Computed values

compound	symmetry	functional	result
Ca2Ni16In	R3m, No. 160	r2SCAN	states at the Fermi level per eV per atom of its element (Ca 3d) 0.13; states at the Fermi level per eV per atom of its element (Ni 3d) 1.14; states at the Fermi level per eV per atom of its element (In 5s) 0.10; states at the Fermi level per eV per atom of its element (In 5p) 0.21
BiGaAsO6	P-31c	r2SCAN	mean Bader charge (Bi) 2.30 e; mean Bader charge (Ga) 2.03 e; mean Bader charge (As) 2.88 e; mean Bader charge (O) -1.20 e
Tl4SrZn3F12	Im-3m, No. 229	r2SCAN	computed band gap 4.55 eV
Nb2Fe3Co	R-3m, No. 166	r2SCAN	elastic constant (C11) 291 GPa; elastic constant (C12) 108 GPa; elastic constant (C13) 119 GPa; elastic constant (C33) 324 GPa; elastic constant (C44) 89.9 GPa; elastic constant (C14) 11.4 GPa